optB88-vdW//r2SCAN+rVV10 predicts that the reaction O-[C3H9Si]* + HfCpCl3 → O-Hf(C5H5)Cl2* + [C3H9Si]Cl (HfCpCl3 = trichloro(cyclopentadienyl)hafnium) at a full inhibitor layer of (dimethylamino)trimethylsilane (bound by SiMe3(NMe2) + H* → SiC3H9* + C2H7N; 2.5 per nm²) on amorphous HfO2 surface with an OH density of 6.7 nm⁻² (supercell area of 1.19 nm²) (remark: not checked against measurements; one patch of a glass that a learned potential made) has a saddle-point energy relative to the isolated reactants of 1.48 eV, an E_a from the adsorbed state of 2.42 eV, an E(adsorbed products) − E(separated reactants) of -0.66 eV and a ΔE_rxn (separated reactants → separated products) of 0.07 eV. transition-state theory on rev-vdW-DF2//r2SCAN+rVV10 gives Mo(CO)6 adsorbed on a full inhibitor layer of octylphosphonic acid (bound by OctPO3H2 → PC8H18O3* + ½ H2; 5.0 per nm²) on clean (100)-oriented TiN surface (cell footprint 1.78 nm², gas pressure set to 10 Pa) (remark: not checked against measurements; its electronic state is in doubt; with estimated vibrations) a log₁₀ of the equilibrium fractional surface coverage of the undissociated molecule at 250 °C, reactions excluded of -10.3.